Computed values

Crystal & System & Theory & Remark & Result \\
\hline
CHNC* dissociation into HCN* and C* on Mo(111) & - & harmonic transition-state theory on r2SCAN+rVV10//rev-vdW-DF2 & the same calculation in rev-vdW-DF2 missed its lab check on barriers & log10 of the forward rate constant in s⁻¹ (200 °C) 2.3; log10 of the forward rate constant in s⁻¹ (300 °C) 4.2; log10 of the forward rate constant in s⁻¹ (400 °C) 5.5; log10 of the backward rate constant in s⁻¹ (300 °C, per site at unit coverages) -2.7 \\
the reaction Ti(CH3)(NH2)Cl3* → Ti(NH2)Cl3* + CH3* on N/Ti-terminated TiN(100) & - & harmonic transition-state theory on optB88-vdW//rev-vdW-DF2 & the same calculation in rev-vdW-DF2 missed its lab check on barriers & log10 of the forward rate constant in s⁻¹ (200 °C) 0.9; log10 of the forward rate constant in s⁻¹ (300 °C) 2.8; log10 of the forward rate constant in s⁻¹ (400 °C) 4.2; log10 of the backward rate constant in s⁻¹ (300 °C, per site at unit coverages) -1.6 \\
reaction Ti(N(CH3)2)(Cp)* → Ti(N(CH3)2)* + (Cp)* on Si-terminated C54-TiSi2(111) & - & harmonic transition-state theory on RPBE//rev-vdW-DF2 & no saddle, and the path may rise further & log10 of the forward rate constant in s⁻¹ (200 °C) -5.1; log10 of the forward rate constant in s⁻¹ (300 °C) -1.9; log10 of the forward rate constant in s⁻¹ (400 °C) 0.4 \\
the reaction RuCp2* + H* → Ru(Cp)* + CpH* on Ru(0001) precovered with 7.5 H per nm² & 1.59 nm² cell & harmonic transition-state theory on rev-vdW-DF2 & this method missed its lab check on clean surfaces' barriers; the path may rise further; only an estimate, as no saddle converged; may be too fast, as any rise to the separated fragments isn't counted & log10 of the forward rate constant in s⁻¹ (200 °C, per site at unit coverages) -7.9; log10 of the forward rate constant in s⁻¹ (300 °C, per site at unit coverages) -4.3; log10 of the forward rate constant in s⁻¹ (400 °C, per site at unit coverages) -1.7 \\
reaction Co(iPr-amd)* + O* → Co(CH3CH(CH2)NC(CH3)NCH(CH3)CH3)* + OH* on Co(0001) & iPr-amd: N,N'-diisopropylacetamidinate & harmonic transition-state theory on rev-vdW-DF2 & this method missed its lab check on barriers & log10 of the forward rate constant in s⁻¹ (200 °C, per site at unit coverages) -2.3; log10 of the forward rate constant in s⁻¹ (300 °C, per site at unit coverages) 0.2; log10 of the forward rate constant in s⁻¹ (400 °C, per site at unit coverages) 2.0; log10 of the backward rate constant in s⁻¹ (300 °C, per site at unit coverages) 1.9 \\
the reaction cyclo[C(C)CCHCHCH]* → CCHCHCHCC* on Al/Sc-terminated Al3Sc(111) & - & harmonic transition-state theory on RPBE//rev-vdW-DF2 & - & log10 of the forward rate constant in s⁻¹ (200 °C) 8.7; log10 of the forward rate constant in s⁻¹ (300 °C) 9.6; log10 of the forward rate constant in s⁻¹ (400 °C) 10.3; log10 of the backward rate constant in s⁻¹ (300 °C) 11.0 \\
SiClOC(CH3)(CHC(CH3)(O))(a) fragmentation to acac(a) + SiCl(a) on (110)-oriented CsCl-type RuSi with Ru and Si in the terminating layer & acac: acetylacetonate & harmonic transition-state theory on r2SCAN+rVV10//rev-vdW-DF2 & the same calculation in rev-vdW-DF2 missed its lab check on barriers; no saddle was found on the path & log10 of the forward rate constant in s⁻¹ (200 °C) 6.3; log10 of the forward rate constant in s⁻¹ (300 °C) 7.7; log10 of the forward rate constant in s⁻¹ (400 °C) 8.7; log10 of the backward rate constant in s⁻¹ (300 °C, per site at unit coverages) 11.4 \\
the reaction SiCl3OH* → SiCl2OH* + Cl* on Si-terminated hexagonal MoSi2(10-11) & - & harmonic transition-state theory on RPBE//rev-vdW-DF2 & the reactant is unbound in this method, so this means little & log10 of the forward rate constant in s⁻¹ (200 °C) 0.2; log10 of the forward rate constant in s⁻¹ (300 °C) 2.2; log10 of the forward rate constant in s⁻¹ (400 °C) 3.7 \\
the reaction CH2N* → CH2* + N* on Si-terminated tetragonal WSi2(112) & - & harmonic transition-state theory on optB88-vdW//rev-vdW-DF2 & the same calculation in rev-vdW-DF2 missed its lab check on barriers; the surface itself rearranges & log10 of the forward rate constant in s⁻¹ (200 °C) 2.7; log10 of the forward rate constant in s⁻¹ (300 °C) 4.5; log10 of the forward rate constant in s⁻¹ (400 °C) 5.8; log10 of the backward rate constant in s⁻¹ (300 °C, per site at unit coverages) 0.1 \\
the reaction CHOH* → HCO* + H* on Rh(111) & - & harmonic transition-state theory on optB88-vdW//rev-vdW-DF2 & the same calculation in rev-vdW-DF2 missed its lab check on barriers & log10 of the forward rate constant in s⁻¹ (200 °C) 9.6; log10 of the forward rate constant in s⁻¹ (300 °C) 10.3; log10 of the forward rate constant in s⁻¹ (400 °C) 10.7; log10 of the backward rate constant in s⁻¹ (300 °C, per site at unit coverages) 5.4 \\
Mo(NH)Br4* → Mo(NH)Br3* + Br* on the Mo/N-terminated β-Mo2N(001) surface & - & harmonic transition-state theory on rev-vdW-DF2 & this method missed its lab check on barriers & log10 of the forward rate constant in s⁻¹ (200 °C) 9.8; log10 of the forward rate constant in s⁻¹ (300 °C) 10.3; log10 of the forward rate constant in s⁻¹ (400 °C) 10.7 \\
reaction AlH(hfac)* → AlH* + hfac* on Al-terminated θ-CuAl2(001) & hfac: hexafluoroacetylacetonate & harmonic transition-state theory on RPBE//rev-vdW-DF2 & the barrier may be too low, as DFT didn't follow the whole path; DFT didn't follow the whole path & log10 of the forward rate constant in s⁻¹ (200 °C) 1.5; log10 of the forward rate constant in s⁻¹ (300 °C) 3.7; log10 of the forward rate constant in s⁻¹ (400 °C) 5.2 \\
the reaction cyclo[C(CH2CH3)CH2CH2CHCH]* → EtCpH* + H* on Al-terminated RuAl(100) & EtCpH: 1-ethylcyclopentadiene & harmonic transition-state theory on RPBE//rev-vdW-DF2 & - & log10 of the forward rate constant in s⁻¹ (200 °C) -1.1; log10 of the forward rate constant in s⁻¹ (300 °C) 1.4; log10 of the forward rate constant in s⁻¹ (400 °C) 3.1; log10 of the backward rate constant in s⁻¹ (300 °C, per site at unit coverages) 3.1 \\
SiH3SiH2SiH2* dissociation into SiH2SiH2* and SiH3* on the Co/Si-terminated CoSi(100) surface & - & harmonic transition-state theory on r2SCAN+rVV10//rev-vdW-DF2 & the same calculation in rev-vdW-DF2 missed its lab check on barriers; an adsorbate has partly split; the slab's lower magnetic state isn't used & log10 of the forward rate constant in s⁻¹ (200 °C) 7.9; log10 of the forward rate constant in s⁻¹ (300 °C) 8.7; log10 of the forward rate constant in s⁻¹ (400 °C) 9.3 \\
CH3N(a) → CH2N(a) + H(a) on the Si-terminated (110) face of Mo3Si & - & harmonic transition-state theory on rev-vdW-DF2 & this method missed its lab check on barriers & log10 of the forward rate constant in s⁻¹ (200 °C) 4.5; log10 of the forward rate constant in s⁻¹ (300 °C) 5.9; log10 of the forward rate constant in s⁻¹ (400 °C) 6.9; log10 of the backward rate constant in s⁻¹ (300 °C, per site at unit coverages) 10.1 \\
fragmentation Ta(HF)(NH)F3(a) → Ta(NH)F3(a) + HF(a) on (10-11)-oriented ε-TaN with nitrogen termination & - & harmonic transition-state theory on rev-vdW-DF2 & this method missed its lab check on barriers; a reactant or product has no intact minimum & log10 of the forward rate constant in s⁻¹ (200 °C) 5.2; log10 of the forward rate constant in s⁻¹ (300 °C) 6.5; log10 of the forward rate constant in s⁻¹ (400 °C) 7.5 \\
loss of one Cl atom from adsorbed AlCl2F to the Al/Rh-terminated RhAl(110) surface, leaving AlClF* and Cl* & - & harmonic transition-state theory on r2SCAN+rVV10//rev-vdW-DF2 & the same calculation in rev-vdW-DF2 missed its lab check on barriers; the saddle has no imaginary mode on a rigid slab & log10 of the forward rate constant in s⁻¹ (200 °C) 12.1; log10 of the forward rate constant in s⁻¹ (300 °C) 12.3; log10 of the forward rate constant in s⁻¹ (400 °C) 12.4; log10 of the backward rate constant in s⁻¹ (300 °C, per site at unit coverages) 10.8; log10 of the reaction probability per collision from the gas (300 °C) 0.0 \\
reaction Ir(C2H4)2(Cp)* → Ir(cyclo[CCHCHCHCH])(C2H4)2* + H* on Ir(211) precovered with 5.5 H per nm² & 1.82 nm² cell & harmonic transition-state theory on r2SCAN+rVV10//rev-vdW-DF2 & the same calculation in rev-vdW-DF2 missed its lab check on clean surfaces' barriers; may be too fast, as any rise to the separated fragments isn't counted & log10 of the forward rate constant in s⁻¹ (200 °C) 5.5; log10 of the forward rate constant in s⁻¹ (300 °C) 7.0; log10 of the forward rate constant in s⁻¹ (400 °C) 8.0; log10 of the reaction probability per collision from the gas (300 °C, if the layer doesn't block it) 0.0 \\
MoOCl2(a) → MoOCl(a) + Cl(a) on the Si-terminated (110) face of Mo5Si3 & - & harmonic transition-state theory on rev-vdW-DF2 & this method missed its lab check on barriers; the barrier may be too low, as DFT didn't follow the whole path; the saddle is mainly another motion than the bond's breaking & log10 of the forward rate constant in s⁻¹ (200 °C) 4.9; log10 of the forward rate constant in s⁻¹ (300 °C) 6.4; log10 of the forward rate constant in s⁻¹ (400 °C) 7.5; log10 of the backward rate constant in s⁻¹ (300 °C, per site at unit coverages) 4.7 \\
the reaction ZrCl4* → ZrCl3* + Cl* on Si-terminated ZrSi2(021) (axes c < a < b) & - & harmonic transition-state theory on r2SCAN+rVV10//rev-vdW-DF2 & the same calculation in rev-vdW-DF2 missed its lab check on barriers; the barrier may be too low, as DFT didn't follow the whole path & log10 of the forward rate constant in s⁻¹ (200 °C) 12.8; log10 of the forward rate constant in s⁻¹ (300 °C) 12.9; log10 of the forward rate constant in s⁻¹ (400 °C) 13.0; log10 of the backward rate constant in s⁻¹ (300 °C, per site at unit coverages) 5.5; log10 of the reaction probability per collision from the gas (300 °C) 0.0 \\
the reaction Al(CH3)3F* + IrF5* → Al(CH3)2F* + Ir(CH3)F5* on Al/Ir-terminated IrAl(110) & - & harmonic transition-state theory on optB88-vdW//rev-vdW-DF2 & the same calculation in rev-vdW-DF2 missed its lab check on barriers; probably too high; only an estimate, as no saddle converged & log10 of the forward rate constant in s⁻¹ (200 °C, per site at unit coverages) -3.5; log10 of the forward rate constant in s⁻¹ (300 °C, per site at unit coverages) -0.4; log10 of the forward rate constant in s⁻¹ (400 °C, per site at unit coverages) 1.8; log10 of the backward rate constant in s⁻¹ (300 °C, per site at unit coverages) 4.7 \\
reaction Al(CH3O)* → Al* + CH3O* on Al-terminated Al3Ta(110) & - & harmonic transition-state theory on RPBE//rev-vdW-DF2 & no saddle, as the path falls straight to the products & log10 of the forward rate constant in s⁻¹ (200 °C) 9.8; log10 of the forward rate constant in s⁻¹ (300 °C) 10.4; log10 of the forward rate constant in s⁻¹ (400 °C) 10.8; log10 of the backward rate constant in s⁻¹ (300 °C, per site at unit coverages) 6.8 \\
reaction Al(CH3CH(CH3)O)(CH3)2* → Al(CH3CH(CH3)O)(CH3)* + CH3* on Al-terminated γ-TiAl(110) & - & harmonic transition-state theory on rev-vdW-DF2 & this method missed its lab check on barriers & log10 of the forward rate constant in s⁻¹ (200 °C) 12.5; log10 of the forward rate constant in s⁻¹ (300 °C) 12.5; log10 of the forward rate constant in s⁻¹ (400 °C) 12.6; log10 of the backward rate constant in s⁻¹ (300 °C, per site at unit coverages) 11.4; log10 of the reaction probability per collision from the gas (300 °C) 0.0 \\
loss of one H atom from adsorbed CH2CHNH to the Al/Ni-terminated NiAl(110) surface, leaving CH2CHN* and H* & - & harmonic transition-state theory on rev-vdW-DF2 & this method missed its lab check on barriers & log10 of the forward rate constant in s⁻¹ (200 °C) 4.2; log10 of the forward rate constant in s⁻¹ (300 °C) 6.1; log10 of the forward rate constant in s⁻¹ (400 °C) 7.4; log10 of the backward rate constant in s⁻¹ (300 °C, per site at unit coverages) 3.7 \\
WOBr2* → WBr2* + O* on W(110) & - & harmonic transition-state theory on RPBE//rev-vdW-DF2 & - & log10 of the forward rate constant in s⁻¹ (200 °C) 10.5; log10 of the forward rate constant in s⁻¹ (300 °C) 10.8; log10 of the forward rate constant in s⁻¹ (400 °C) 11.0; log10 of the backward rate constant in s⁻¹ (300 °C, per site at unit coverages) 1.9 \\
reaction SiC* → C* + Si* on Ni-terminated δ-Ni2Si(100) (axes b < a < c) & - & harmonic transition-state theory on r2SCAN+rVV10//rev-vdW-DF2 & the same calculation in rev-vdW-DF2 missed its lab check on barriers; the surface itself rearranges & log10 of the forward rate constant in s⁻¹ (200 °C) 9.5; log10 of the forward rate constant in s⁻¹ (300 °C) 10.0; log10 of the forward rate constant in s⁻¹ (400 °C) 10.4; log10 of the backward rate constant in s⁻¹ (300 °C, per site at unit coverages) 9.8 \\
the reaction SiF3CH3* → SiF2CH3* + F* on Si-terminated PtSi(011) (axes b < a < c) & - & harmonic transition-state theory on RPBE//rev-vdW-DF2 & the reactant is unbound in this method, so this means little & log10 of the forward rate constant in s⁻¹ (200 °C) -0.4; log10 of the forward rate constant in s⁻¹ (300 °C) 1.8; log10 of the forward rate constant in s⁻¹ (400 °C) 3.3 \\
loss of one O atom from adsorbed CH3CCHC(CH2)O to the Al/Co-terminated CoAl(110) surface, leaving CH3CCHCCH2* and O* & - & harmonic transition-state theory on rev-vdW-DF2 & this method missed its lab check on barriers & log10 of the forward rate constant in s⁻¹ (200 °C) 8.4; log10 of the forward rate constant in s⁻¹ (300 °C) 9.3; log10 of the forward rate constant in s⁻¹ (400 °C) 9.9; log10 of the backward rate constant in s⁻¹ (300 °C, per site at unit coverages) 2.6 \\
CH2NH2* dissociation into CH2* + NH2* on the silicon-terminated (210) surface of TiSi (b < c < a setting) & - & harmonic transition-state theory on RPBE//rev-vdW-DF2 & - & log10 of the forward rate constant in s⁻¹ (200 °C) 3.6; log10 of the forward rate constant in s⁻¹ (300 °C) 5.4; log10 of the forward rate constant in s⁻¹ (400 °C) 6.6; log10 of the backward rate constant in s⁻¹ (300 °C, per site at unit coverages) -0.2 \\
the reaction CHCHCHCHCHCH* → 2 CHCHCH* on Cu(111) & - & harmonic transition-state theory on RPBE//rev-vdW-DF2 & - & log10 of the forward rate constant in s⁻¹ (200 °C) -3.2; log10 of the forward rate constant in s⁻¹ (300 °C) -0.3; log10 of the forward rate constant in s⁻¹ (400 °C) 1.8; log10 of the backward rate constant in s⁻¹ (300 °C, per site at unit coverages) 9.0 \\